FeSi-type RuSi in P213 by vdW-DF-cx → volume 13.2 Å³ per atom
W₅Si₃ in I4/mcm, -1% uniaxial strain parallel to [001] by PET-OMAD-S (machine-learned potential) → volume 14.1 Å³ per atom
Li5TaO5 in C2/m, +0.8% uniaxial strain along [100] by PBE → volume 10.0 Å³ per atom
ordered Si₀.₅Ge₂.₅P₄ in Pm by PBE → volume 23.3 Å³ per atom